With DFT (PBEsol), we obtain for tetragonal Fe2Co3Pt3 (P4mm) (+1% uniaxial strain parallel to [100]) a density of states N(E) averaged over approximately EF ± 0.2 eV of 0.839 states/eV per atom, a spin polarisation near the Fermi level of -36.77 %, a highest spin magnetic moment among all atomic sites of 2.903 μ_B, a ΔE vs. the undeformed cell of 0.745 meV per atom and a uniaxial stress (tension positive) of 1.887 GPa.